DFT results

* Fe2PdP (Cmcm): DFT-r2SCAN avg. Bader charge (Fe) 0.50 e, avg. Bader charge (Pd) -0.25 e, avg. Bader charge (P) -0.74 e
* YNiSn (Pnma): DFT-r2SCAN avg. Bader charge (Y) 1.64 e, avg. Bader charge (Ni) -0.88 e, avg. Bader charge (Sn) -0.76 e